monoclinic CaTe₂O₅ (space group P2₁/c) was studied in r²SCAN+D3, where its ε(0) equals 12.6. In the lab, CaTe2O5 (phase not stated) shows a static permittivity of 19.3 (ceramic, at 10 GHz).
pyrite FeS₂ (space group Pa-3) was studied in r²SCAN+D3, where its elastic stiffness c33 equals 426 GPa, its elastic stiffness c44 equals 126 GPa and its elastic stiffness c66 equals 126 GPa. As measured, it has a C44 of 105.5 GPa (pyrite, single crystal, 298 K).
Within r²SCANh, orthorhombic SrGa₂S₄ (space group Fddd) (r²SCAN-relaxed geometry) is found to have a computed minimum vertical gap between the valence and conduction bands of 3.94 eV.
Within revPBE+D3, topaz-OH (Al₂SiO₄(OH)₂) (space group Pnma) is found to have a cell parameter a of 9.000 Å, a unit-cell edge length b of 8.547 Å and a cell parameter along the c axis of 4.672 Å.
Within HSEsol, Ca2AlNbO6 (space group P21/c) is found to have a computed electronic band gap of 5.22 eV.
Within r²SCAN0, GaP is found to have a cell parameter a of 5.436 Å. In the lab, it shows a = 5.45 Å (cubic, 298 K).
monoclinic CsInTe₂ (space group C2/c) (r2SCAN+rVV10 optimized structure) was studied in LC-ωPBE, where its computed electronic band gap equals 6.78 eV. When CsInTe2 (I4/mcm) is measured, the band gap is 2.16 eV.
Within B3LYP, rhombohedral NaLuS₂ (space group R-3m) is found to have a cell parameter a of 3.942 Å and a cell parameter along the c axis of 20.140 Å. In experiments on it, a = 3.885, c = 19.87 Å (α-NaFeO2 type, X-ray diffraction).